When an In atom (neighbours O at 2.05, 2.05, 2.13, 2.33 and 2.34 Å; nearest metal Zn at 2.91 Å; 7.47 Å from the defect) at an O vacancy holding one H (charge 0; as H on metal; the missing O was bonded to 1 In, 1 Ga and 1 Zn; nearest metals Zn at 1.4 Å, Ga at 2.0 Å, In at 3.0 Å, In at 3.2 Å and Ga at 3.3 Å) in InGaZnO₄ (amorphous, quench rate = 270 K/ps) is calculated with HSE06 on r²SCAN geometries (remark: not checked against measurements; a learned potential made the glass; it may ionize in a larger cell; this method's Ga and In couplings were 30 to 70% too small in two measured radicals; the isotropic part lacks core polarization; this form is never the stable one in HSE06), the isotropic ¹¹⁵In hyperfine coupling is 110 MHz, the principal ¹¹⁵In hyperfine value (smallest in size) is 107 MHz, the principal ¹¹⁵In hyperfine value (middle in size) is 108 MHz and the principal ¹¹⁵In hyperfine value (largest in size) is 115 MHz.